Computed values

| formula | space group | case | method | remark | result |
|---|---|---|---|---|---|
| subsurface F interstitial in IrAl(110) (Al/Ir termination) | - | the most weakly bound atom of an adsorbed layer of 5.9 F atoms/nm² (3 per cell), with the others left on the surface, most stable site 2.15 to 4.3 Å deep | rev-vdW-DF2 | this method missed its lab check on pure metals; a whole plane shifted sideways, so it may depend on the slab's size; metastable, as a structure with a displaced host atom lies over 1 eV lower | energy relative to F on the surface 5.09 eV |
| normal spinel Al2MgO4 | - | K substituting for Al, with the pure elements as reservoirs | r2SCAN with HSE06 band edges | not converged with the cell's size; not checked against measurements | formation energy with Fermi level in mid gap 8.34 eV; most stable charge with Fermi level in mid gap -2 e |
| a Ge dangling bond (backed by two Ge and one O) near the interface of GeO2 on Ge(001) | - | 0.9 Å into the Ge from interface 1, total charge 0, reaction: Ge• + H2 → Ge-H + H | RPBE | one path at one site in one model; not checked against measurements | reaction energy from separated reactants to separated products 1.94 eV |
| non-crystalline In–Ga–Zn oxide with [In]:[Ga]:[Zn] = 3:2:1 | - | O atom (bonded to 1 In and 2 Ga; 2.85 Å from the defect) at an O vacancy holding one H (charge -1; as H on metal; the missing O was bonded to 1 In and 2 Ga; nearest metals Ga at 1.8 Å, In at 2.4 Å, Ga at 2.8 Å, In at 3.4 Å and Ga at 3.5 Å) | DFT (r2SCAN) | not checked against measurements; a learned potential made the glass; it may ionize in a larger cell; metals trap two of the electrons, and in HSE06 such forms are almost never as stable as charge +1; without the cell's charged background, about 0.2 eV higher per unit of positive charge; with the core hole its sign may differ | initial-state O 1s binding-energy shift (relative to its element's mean in the defect-free film) 0.12 eV; initial-state O 1s binding-energy shift (relative to the same atom without the defect) -0.14 eV |
| ZnO (zinc oxide) | - | Si-Na pair (Si_Zn–Na_Zn), charge +1, C1 symmetry, local vibrational mode: the highest of 4, mainly a stretch of O-Si | DFT (r2SCAN) | its lab check passed, but had no case like this | isotope shift of the harmonic wavenumber (³⁰Si in place of ²⁸Si at the defect's Si) -12.5 cm-1; isotope shift of the harmonic wavenumber (¹⁸O in place of ¹⁶O at an O 1.63 Å from the defect's Si) -25.5 cm-1 |
| reactant complex of the gas-phase protolysis MoH2Cp2 + CH3CH(CH3)OH → MoH(CH3CH(CH3)O)Cp2 + H2 | - | singlet | ωB97X-D3(BJ) | - | H-H distance (bond that the reaction forms) 1.93 Å; H-H Mayer bond order (bond that the reaction forms) 0.04 |
| reaction COH* → OH* + C* on Al-terminated D023-ZrAl3(110) | - | - | RPBE//rev-vdW-DF2 | not checked against measurements | reaction energy (each species adsorbed separately) -1.98 eV |
| W(CO)6 adsorbed on a bare AlN(10-10) slab | - | coverage 1.08 per nm², intact | r2SCAN+rVV10 | not checked against measurements; at best metastable, as a reacted form is lower in r2SCAN+rVV10; a bond of the surface opens | adsorption energy (negative if bound) -4.02 eV |
| gas-phase ion-pair formation e⁻ + AlMe2(CH2SiMe3) → AlMe2⁺ + CH2SiMe3⁻ + e⁻ | - | - | CCSD(T)//ωB97X-D3(BJ) | not checked against measurements | thermochemical threshold energy at 0 K 8.88 eV |
| non-crystalline In–Ga–Zn oxide with [In]:[Ga]:[Zn] = 3:1:1 | - | In atom (bonded to 6 O at 2.08 to 2.44 Å), defect-free, quenched sample 8 | HSE06 on r2SCAN geometries | such values missed their lab check, which had only other elements; a learned potential made the glass | quadrupole coupling C_Q of ¹¹⁵In -144 MHz |
| the reaction Rh(acac)(cod)* + O* → Rh(cyclo[CH2CH2CHCHCH2CHCHCH])(acac)* + OH* on Rh(211) precovered with 7.9 O per nm² | - | 1.78 nm² cell, acac: acetylacetonate, cod: 1,5-cyclooctadiene | RPBE//rev-vdW-DF2 | the layer rearranges into a higher form than its reference, and a lower one may exist; the clean surface was searched harder than the layer; it binds differently on the clean surface; the clean surface's cell may differ in width | energy of the transition state less that on the clean surface, both relative to the gas 1.73 eV |
| fluorine-terminated bixbyite-type In2O3(111) with a F surface density of 3.4 nm⁻² | - | ligand transfer F* + BCl3 → Cl* + BFCl2, which hands Cl to a top In atom (originally bonded to 3 O and 3 F), 1.78 nm² cell | ωB97M-V//r2SCAN+rVV10 | not checked against measurements | energy of the most strongly bound state found (relative to the separated reactants) -3.11 eV; reaction energy (from the most strongly bound state found to the separated products) 2.07 eV |
| hexagonal La2O3 | No. 164 | Y-Sr pair (Y_La–Sr_La), charge 0, spin 1/2, about C1 symmetry, nucleus: La with 7 O at 2.32 to 2.85 Å, 2.85 Å from the atom with the most spin | hybrid DFT (HSE06) | a lower, rearranged state exists | net spin on the atom (in its Voronoi cell) 0.005 electrons; net p spin on the atom (in its PAW sphere) 0.004 electrons; net d spin on the atom (in its PAW sphere) -0.001 electrons; net f spin on the atom (in its PAW sphere) 0.001 electrons |
| CuI adsorbed on Al/Cu-terminated θ-CuAl2(101) | - | - | rev-vdW-DF2 | - | shortest bond from adsorbate Cu to surface Al 2.42 Å; shortest bond from adsorbate Cu to surface Cu 2.53 Å; shortest bond from adsorbate I to surface Al 2.70 Å; Cu-I bond length within the adsorbate 2.72 Å |
| bare Cu(111) surface | - | Si atom (bonded to 3 F, and to Cu of the surface) of intact adsorbed SiF3, coverage 1.14 per nm² | r2SCAN on r2SCAN+rVV10 geometries | - | Bader charge of Si (ground state) 2.44 e; Bader charge of Si (with the core hole, counting its charge) 2.27 e; adsorbate's gain of Bader electrons with the core hole (which overstates the charge transfer) 0.91 |
| adsorbed CH3CH2CH → adsorbed CH3CH2C + adsorbed H on η2-CuAl(001) with Al/Cu termination, lattice axes labelled so that b < c < a | - | - | harmonic transition-state theory on rev-vdW-DF2 | this method missed its lab check on barriers | log10 of the forward rate constant in s⁻¹ (200 °C) -2.9; log10 of the forward rate constant in s⁻¹ (300 °C) -0.1; log10 of the forward rate constant in s⁻¹ (400 °C) 2.0; log10 of the backward rate constant in s⁻¹ (300 °C, per site at unit coverages) 3.7 |